| crystal | case | method | remark | stable charge state with the Fermi level at the VBM of monolayer WSe2 [e] | most stable charge state for E_F at the CBM of single-layer WSe2 [e] |
|---|---|---|---|---|---|
| V_W in the near-interface region of amorphous Al2O3 on a WSe2 monolayer | interface 2, 3.2 Å into the single-layer WSe2, bonded to 6 Se | r2SCAN+rVV10 | one site in one model; shallow levels aren't counted; includes a wider rearrangement of the stack; the carrier is trapped on other atoms nearby; a broken-symmetry spin state | 0.00 | -3 |